rev-vdW-DF2 gives VPt12Pd3 (space group P4/mmm) a density of electronic states g(E) within roughly 0.4 eV on either side of the Fermi level of 1.350 states/eV per atom.
SevenNet-l3i5 (machine-learned potential) gives Ba3FeTaNbO9 (space group P3m1) an atomic volume of 14.4 A^3/atom.
MACE-MPA-0 (machine-learned potential) gives an iron atom occupying a copper lattice site in MgCu4In (space group F-43m) (1 out of 16) a substitutional energy of 0.79 eV.
r2SCAN+rVV10 gives the neutral copper interstitial in Mn2CrGeS6 (space group R3) (supercell of 30 atoms) a density of electronic states g(E) within roughly 0.4 eV on either side of the Fermi level of 0.314 states/eV per atom, a spin polarization near the Fermi level of 51.56 %, a total spin moment ms of the cell of 31.96 μB and a maximum spin magnetic moment on a single atom of 4.132 μB.
GGA-PBEsol predicts that the (0 1 0) face of MgCd2S3 (space group Cmc21) (10.6 Å thick) has a γ_surf of 0.45 J/m2.
OFR2 predicts that PtPdS4 (space group C2/m) (remark: doubtful) has a conduction-band effective mass of 0.54 m_e.
r2SCANh gives a vanadium atom occupying a silicon lattice site in K2NiF4-type dicalcium silicate (1 out of 9) a theoretical largest Eg near the Fermi energy of 2.255 eV, a theoretical electronic gap between occupied and empty levels of 2.255 eV, a total spin moment ms of the cell of 1 μB and a maximum spin magnetic moment on a single atom of 0.831 μB.
HSE predicts that La2Y2Sb3Bi (space group I4/mmm) (remark: doubtful: the average over energy may be far from the value at the Fermi level itself, and can even change the other way) has a density of electronic states g(E) within roughly 0.4 eV on either side of the Fermi level of 0.093 states/eV per atom.
r²SCAN gives NaCu4Se4 (space group P-3m1) a density of electronic states g(E) within roughly 0.4 eV on either side of the Fermi level of 0.280 states/eV per atom.
HSEsol predicts that a sheet of HfVS2Se2 (space group Cm) (2 layers) has a theoretical band gap Eg of 0.00 eV.
r2SCAN+SOC gives a boron atom occupying a carbon lattice site (next to 2 Ge and 2 Si) in ordered Ge1.5Si3.5C (space group Cm) (1 out of 6) a density of electronic states g(E) within roughly 0.4 eV on either side of the Fermi level of 0.083 states/eV per atom.
GGA-PBEsol gives the (101) surface of Sr4AuGa (space group P4/mmm) (11.1 Å film) a workfunction of 2.62 eV.
PET-OMat-S (machine-learned potential) predicts that a cobalt atom occupying a palladium lattice site in MnFe3PdNi (space group Pm) (1 out of 6) has a substitutional energy of -0.02 eV.
BLYP gives an indium atom occupying a magnesium lattice site in MgYAu2 (space group Fm-3m) (1 out of 8) (remark: doubtful: it includes the strain energy of another functional's geometry) a substitutional energy of 0.53 eV.
GGA-PBEsol gives CuHfP2 (space group P4/nmm) an atomic volume of 14.4 A^3/atom.
MACE-MPA-0 (machine-learned potential) predicts that HfNiSi (space group R-3m) has an atomic volume of 16.2 A^3/atom.